Simulation summary

| Formula | Symmetry | Case | Method | Result |
|---|---|---|---|---|
| ScHf3Pt4Sn4 | P-43m | - | DFT-r2SCAN | mean atomic volume 21 Å^3/atom |
| Bi2 N1 Zr2 | No. 164 | - | DFT-r2SCAN | magnetic moment per atom 0.0 μB per atom |
| N4 Te1 W1 Zn4 | No. 82 | neutral vacancy on the zinc sublattice (V<sub>Zn</sub>) | DFT-r2SCAN | vacancy-induced change in total magnetic moment 0.00 μB |
| Al4TiO8 | C2/m | - | DFT-r2SCAN | G 104 GPa; modulus of elasticity 263 GPa |
| Cl1 F23 Mo3 S1 | No. 1 | - | optB86b-vdW | mean atomic volume 15 Å^3/atom |
| Si4 Tc1 V1 | No. 11 | (102) slab | DFT-r2SCAN | work function φ 4.6 eV |
| Hf3AlN | Cmcm | - | DFT-r2SCAN | lowest antisite pair formation energy 3.53 eV |
| Ce1 O6 Ru1 Sr2 | No. 14 | - | DFT-r2SCAN | largest atom-resolved magnetic moment 1.16 μB; spontaneous magnetization 0.00 T; energy of the lowest non-ferromagnetic order relative to the ferromagnetic state -4 meV per magnetic atom |
| Ga1 Li1 Mg1 O5 Zn2 | No. 4 | - | DFT-r2SCAN | crystallographic density D<sub>x</sub> 4.54 g cm⁻³; energy relative to the most stable decomposition products 24 meV atom⁻¹; atomisation energy per atom 4.42 eV/atom |
| Br2 I2 Na2 Pd5 Si1 | No. 139 | - | r2SCAN+rVV10 | mean atomic volume 23 Å^3/atom |
| Ir4 O14 Pb3 | No. 166 | (0001) slab | DFT-r2SCAN | surface energy γ 1.2 J/m² |
| La2ScAlO6 | P21/c | - | DFT-r2SCAN | crystallographic density D<sub>x</sub> 6.13 g cm⁻³; energy relative to the most stable decomposition products 17 meV atom⁻¹; atomisation energy per atom 6.95 eV/atom |